| Formula | Space group | Case | Theory | Remark | Result |
|---|---|---|---|---|---|
| MoFe4 | I4/m | - | DFT (r2SCAN) | doubtful | formation energy 0.08 eV per atom |
| RhPdNiAl(110) surface | F-43m | slab thickness = 8.4 Å | hybrid DFT (HSE06) | - | magnetization M 0.35 μB/atom |
| Ti2Se3(10-11) surface | R-3c | slab thickness = 5.2 Å | HSEsol | - | theoretical electronic band gap 0.72 eV |
| ThNAt | P4/nmm | freestanding sheet, thickness 1 layer | rVV10 | - | theoretical electronic band gap 2.61 eV |
| MgCd7Se3Te5 | Cm | - | r2SCAN0 | - | theoretical largest eigenvalue gap in the neighborhood of the Fermi level 2.420 eV; theoretical E_LUMO − E_HOMO 2.420 eV |
| Na2Cu3Ge4O12 | P-1 | Si on the Ge site (SiGe) (5-fold site), on 1 of 8 sublattice sites | hybrid DFT (HSE06) | not the ground state; doubtful: the cells may differ in a second way, such as a distortion that only some of them made, so their differences needn't come from the stated change | theoretical largest eigenvalue gap in the neighborhood of the Fermi level 3.602 eV; theoretical E_LUMO − E_HOMO 3.602 eV |
| YCo4Sn2Ge4(001) surface | I-42m | slab thickness = 8.3 Å | DFT (r2SCAN) | - | average DOS within approximately ±0.2 eV of the Fermi level 0.570 states/eV per atom |
| BaLaZnNbO6 | P1 | F on the O site (FO) (site 3 of 6), on 1 of 24 sublattice sites | DFT (PBEsol) | - | total spin magnetic moment of the cell 1 Bohr magnetons; maximum atom-resolved spin moment 0.332 Bohr magnetons |
| MgZn2S2Se | P3m1 | neutral Mg vacancy (next to 4 S), 48-atom cell | DFT (LDA) | doubtful: the moment doesn't fit the electron count, so bands are partly filled on this k-mesh | total spin magnetic moment of the cell 1.56 Bohr magnetons; maximum atom-resolved spin moment 0.360 Bohr magnetons |
| Rb2SrSn2Se4(010) surface | C2/m | slab thickness = 8.4 Å | PET-MAD-S 1.6 (machine-learned potential) | - | γ_surf 0.29 J/m^2 |
| SrLaRu2Si2 | P4mm | neutral La vacancy defect (VLa), 24 atoms/cell | rSCAN | - | average DOS within approximately ±0.4 eV of the Fermi level 0.498 states/eV per atom |
| CoAl3 | Cmcm | neutral Al vacancy defect (VAl) (13-fold site), in the cobalt-rich limit, using a cell of 24 atoms | DFT (r2SCAN) | doubtful: a missing or small moment may come from starting with too little spin, or none | energy of formation 1.36 eV |